{"formula": "GaP", "case": "Tc on the Ga site, charge -1, spin 1/2, about C3v symmetry, nucleus: P with 1 Tc at 2.29 Å and 3 Ga at 2.34 to 2.37 Å, 2.29 Å from the atom with the most spin, mean of 3 alike", "xc": "HSE06 hybrid DFT", "remark": "the isotropic part lacks core polarization", "isotropic ³¹P hyperfine coupling constant [MHz]": -42.1, "dipolar ³¹P hyperfine coupling T (A∥ = A_iso + 2T) [MHz]": 1.38}
{"formula": "zinc-blende InP", "case": "N_{P}–Vac_{In} center, charge -2, spin 1/2, about Cs symmetry, nucleus: P with 4 In at 2.56 to 2.58 Å, 4.06 Å from the atom with the most spin, mean of 2 alike", "xc": "DD-PBE0 on HSE06 geometries", "remark": "the isotropic part lacks core polarization", "isotropic ³¹P hyperfine coupling constant [MHz]": 31.3, "dipolar ³¹P hyperfine coupling T (A∥ = A_iso + 2T) [MHz]": 15.9}